Computed values

r2SCAN molecular dynamics predicts that the recoil ejection of HfF4 from the surface of fluorinated monoclinic HfO2(-111), with 18.3 F per nm², then modified (O replaced by 2 F: 2.3 per nm²) (kick along the outward normal to the group HfF4 as a whole with ligands that it shared with its neighbours, which has 3 Hf-F and 2 F-Hf bonds to the surface and whose Hf lies 1.52 Å below the highest atom, 1.31 nm² cell at 0 K) (remark: not checked against measurements) has an outward translational energy of desorbed HfF4 (estimated, 15.18 eV recoil) of 5.11 eV. r2SCAN ΔSCF on r2SCAN+rVV10 geometries predicts that a C atom (bonded to 3 H, and to Al of the surface) of intact adsorbed InMe3 on bare non-crystalline Al2O3 (coverage 0.90 per nm²) (remark: not checked against measurements; one small patch, and a learned potential made the glass; partly dissociated, with a bond stretched by over 18%; at best metastable, as a reacted form is lower) has a chemical shift ΔEb of the C 1s core level relative to C with 3 H and one In as bonded neighbours in an isolated In(CH3)3 molecule of -0.06 eV, a ΔBE_initial(C 1s) vs. C bonded to 3 H and In in gas-phase InMe3 of 0.47 eV and a relaxation contribution to the C 1s BE shift relative to C bonded to 3 H and In in the free InMe3 molecule of -0.53 eV. r2SCAN+rVV10 predicts that ferroelectric orthorhombic (Pca2_1) Hf0.5Zr0.5O2(001) sandwiched between short-circuited Si-terminated CoSi2(001) electrodes (8 cation planes thick, ordered alloy, fluorite-type CoSi2 strained to fit the film, abrupt single-domain model, polarization counted from cubic fluorite, with 1/2 O removed for each outermost cation at its top interface, polarized toward the top interface) (remark: not checked against measurements; the electrode is strained by up to 5.1%) has an out-of-plane electric field E_film (negative if opposed to the polarization P) of -1.1 MV/cm. rev-vdW-DF2 gives the reaction CCC* → C2* + C* on Al-terminated D023-ZrAl3(110) (remark: this method missed its lab check; the surface itself rearranges) an ETS − EIS, with the adsorbed reactant as initial state of 2.18 eV. HSE06 hybrid DFT predicts that Sc_Ga in ordered Ga0.75Al0.25P in P-43m (an ordered alloy, with the pure elements as reservoirs) (remark: a hybrid suits this metal reservoir poorly; not checked against measurements) has a formation energy with the Fermi level at midgap of -0.58 eV, a preferred defect charge q with the electron chemical potential at mid-gap of 0.00 e and a formation energy E_f of the defect with charge 0 for a Fermi level at the top of the valence band of -0.58 eV. r2SCAN meta-GGA gives an O atom (bonded to 2 In and 2 Zn at 1.97 to 2.19 Å) in amorphous In-Ga-Zn oxide (In:Ga:Zn = 5:1:3) (defect-free, quenched sample 5) (remark: such values missed their lab check; a learned potential made the glass) a C_Q(¹⁷O) of 2.82 MHz and an electric field gradient asymmetry parameter of 0.25. r2SCAN+rVV10 gives the reaction Si-O + NH3 → Si-NH2 + H-O of one molecule with one Si-O bond in Zn2SiO4 (amorphous) (at one 1.63 Å bond picked for a low transition state, with the attacked Si bonded to 4 O, and the leaving O to 1 Si and 2 Zn at angles of 112° and 141° to the bond, in the product) (remark: a learned potential made the glass; other bonds change too; the attacked bond doesn't fully break) an atoms-in-molecules (AIM) charge on the Si undergoing attack of 3.22 e, a Bader charge on the leaving O atom of -1.46 e, a Bader effective charge of the N atom originating from the molecule of -1.41 e and a Bader charge on the transferred H atom of 0.65 e. ωB97X-D3(BJ) gives the product complex of the gas-phase ligand exchange RuOF4 + AlI3 → RuOF3I + AlFI2 (singlet) an Al–F distance (bond formed in the reaction) of 1.74 angstrom and an Al-F MBO (bond formed on reaction) of 0.73. ωB97X-D3(BJ) gives the reactant complex of the gas-phase reaction Ti(N(CH3)2)4 + SiH3NHSiH3 → Ti(N(SiH3)2)(N(CH3)2)3 + HN(CH3)2 (singlet; second reactant: a molecular model of an imide bridge; surface modeled: silicon nitride) a H–N distance (bond formed in the reaction) of 2.04 angstrom and a H-N MBO (bond formed on reaction) of 0.05. r2SCAN+rVV10//rev-vdW-DF2 gives TiBr4* + H* → TiBr3* + HBr* on Al-terminated Al3Ti(110) with a H precoverage of 17.1 per nm² (1.4 nm² cell) (remark: the same calculation in rev-vdW-DF2 missed its lab check on clean surfaces' barriers; the barrier may be too high, as the path starts above the reactants' lowest state; the layer rearranges into a higher form than its reference, and a lower one may exist; the search may have missed a lower arrangement of the layer; it binds differently on the clean surface; the clean surface's value is doubtful) a ΔEa,app (covered − clean), with gas-phase reference states of 2.15 eV. HSE06 hybrid DFT predicts that Ni_Mg in rock-salt magnesium oxide (charge 0, spin 1, about Oh symmetry, nucleus: Mg with 6 O at 2.10 Å, 4.21 Å from the atom with the most spin, mean of 6 alike) (remark: the isotropic part lacks core polarization) has a ²⁵Mg Fermi contact term a_iso of -0.84 MHz and a b(²⁵Mg) = (A∥ − a)/2 of -0.14 MHz. ωB97M-V/C-PCM//B3LYP-D4 predicts that the aqueous oxidation of the Ge-Si bond of GeH(OH)2-SiH3 (a cluster model of SiGe) by H2O2 with HF (3 further explicit waters, etchant at 1 mol/L, its parts already together, multistep oxidation) (remark: this method missed its lab check; the change with temperature is unreliable; B3LYP-D4 and ωB97M-V disagree, so the saddle may be misplaced; ωB97M-V's barriers for Ge and SiGe are far above those from measured etch rates) has a log10(k_Eyring/s⁻¹) per bond at 80 °C with 1 mol/L pre-associated etchant of 2.1. r2SCAN on r2SCAN+rVV10 geometries gives the reaction Al-N + NH3 → Al-NH2 + H-N of one molecule with one Al-N bond in Al3O3N (amorphous) (mean over 2 typical bonds) (remark: barely checked against measurements; a learned potential made the glass; probably about 0.2 eV too low, to judge by coupled cluster on molecules; the search is unsure in glasses with a metal; the molecule may have easier ways to react; at some sites the attacked bond doesn't fully break; at some sites it includes a lasting rearrangement of the glass) a TS energy (relative to the isolated molecule and bare glass) of 3.68 eV. r2SCAN meta-GGA gives GaAs (F-43m) with a substitutional mercury concentration of 1.4×10²¹ cm⁻³ (6.25% of the gallium sublattice) (periodic array of neutral dopants, at the undoped r2SCAN lattice, no spin-orbit coupling) (remark: not checked against measurements) a Fermi level depth below the valence band maximum (undoped host, rigid-band approximation, same hole concentration) of 0.348 eV and a Fermi-level density of states N(EF) for the same number of holes in rigid host bands of 6.4e+21 per eV per cm³. r2SCAN meta-GGA gives B_i in divanadium nitride in P-31m (most stable site, B next to 6 V and 1 N, host N displaced off the lattice sites, B taken from B2H6 with release of H2) (remark: not checked against measurements; the lowest interstitial has a host atom off its site, which may take a high barrier to reach; in the undisturbed crystal it would dissolve less, bind to vacancies more strongly and perhaps move faster) a solution energy without ZPE correction of 0.75 eV and a dissolution energy including zero-point vibrational energy of 0.44 eV. DD-PBE0 predicts that interstitial hydrogen in amorphous InGaZnO4 (64 sampled sites that can trap electrons, Fermi level at the conduction band minimum) (remark: a learned potential made the glass) has a sites stable in the -1 charge state, as a share of all sites of 8 %. r2SCAN meta-GGA gives vacancy-assisted vanadium migration in nickel monoaluminide in Pm-3m (on Ni's site, paired with a vacancy of Ni) a net atomic charge of V from Bader analysis, lowest-energy state of 0.07 e, a V magnetic moment in the lowest-energy configuration of 2.01 μ_B, a relaxation volume in the lowest-energy state of 3.4 Å3, a d_min(V-Al) in the lowest-energy configuration of 2.56 angstrom and a d_min(V-Ni) in the lowest-energy configuration of 2.83 angstrom. PBE0-D4//rev-vdW-DF2 predicts that gaseous Ho(O2CtBu)3 in the saturated vapor over solid Ho(O2CtBu)3 (chain structure, space group P63/m, an ordered model of a disordered crystal) (remark: the same calculation in rev-vdW-DF2 missed its lab check on differences between like compounds; melting and decomposition are ignored; this method overstates metal-organics' vapor pressures, on average over tenfold; the volume may be wrong, to judge by measurements; a very soft mode may overstate the entropy and pressure) has a mole fraction in the saturated vapor at a total pressure of 1 Torr of 0.92. TASK gives the oxygen-vacancy–hydrogen complex near the interface of m-HfO2(001) grown on a-SiO2 (0.7 Å into the monoclinic HfO2 from interface 1) (remark: one site in one model; shallow levels aren't counted; the passivant doesn't stay bonded at the defect; includes a wider rearrangement of the stack; its rebonding leaves an atom further out short of a bond; its depth differs with its charge) a stable charge state with the Fermi level at the VBM of monoclinic HfO2 of 3 e and a thermodynamically stable charge q with EF at EC of monoclinic HfO2 of -1 e. HSE06 hybrid DFT predicts that the H_i–Hf_Y pair in C-type yttrium oxide (charge +1, spin 1/2, on the Y site with 6 O at a mean 2.28 Å, about C1 symmetry, nucleus: O with 4 Y at 2.24 to 2.32 Å and 1 H at 2.55 Å, 2.55 Å from the atom with the most spin) (remark: this charge is never the stable one) has an isotropic ¹⁷O HFCC of -11.6 MHz, an anisotropic part b of the ¹⁷O hyperfine interaction (A∥ = a_iso + 2b) of -7.63 MHz, an eQV_zz/h at the ¹⁷O nucleus of -1.04 MHz, an asymmetry parameter η of 0.12, a net unpaired spin inside the atomic Voronoi polyhedron of 0.043 electrons and a net s-electron spin within the atom's projector augmented-wave sphere of 0.002 electrons. r2SCAN ΔSCF on r2SCAN+rVV10 geometries gives a C atom (in a molecule with no bond to the surface; bonded to 2 H, N and C) of intact adsorbed BuNH2 on low-cristobalite SiO2 (101) facet carrying trimethylsilyloxy groups at 2.4/nm² and OH at 2.4/nm² (coverage 0.61 per nm²) (remark: its lab check passed, but had no case like this; one of several forms of this termination) a C 1s core ionization energy (relative to the vacuum level of the surface with no adsorbate, calibrated using one experimental peak) of 290.52 eV. LAK on r2SCAN geometries predicts that an O atom (bonded to 2 Ga and 1 Zn; to 2 Ga and 2 Zn without the defect; 2.23 Å from the defect) at an O vacancy (charge +2; the missing O was bonded to 1 In and 2 Ga; nearest metals Ga at 2.4 Å, In at 2.5 Å, Ga at 3.4 Å, In at 3.4 Å and Ga at 3.4 Å) in amorphous In-Ga-Zn-O (In:Ga:Zn = 2:3:1) (remark: such values missed their lab check; a learned potential made the glass; includes a lasting rearrangement of the glass; the sign means little, as η is near 1) has a C_Q(¹⁷O) of -4.51 MHz. rev-vdW-DF2//r2SCAN+rVV10 gives SiMe4 adsorbed on 4H-SiC(0001), with one H on each top Si atom (coverage 1.02 per nm², intact) (remark: not checked against measurements) an electronic adsorption energy ΔE_ads, exothermic negative of -0.27 eV. r2SCAN+rVV10//rev-vdW-DF2 gives the reaction Al(CH3)2ClF* + RuF4* → Ru(CH3)F4* + Al(CH3)ClF* on Al/Ru-terminated RuAl(110) (remark: the same calculation in rev-vdW-DF2 missed its lab check; an adsorbate has partly split; the energy of spin polarization is rev-vdW-DF2's; only an estimate, as no saddle converged; the slab's lower magnetic state isn't used; further bonds break past the saddle) an Ea relative to separately adsorbed reactants of 1.07 eV.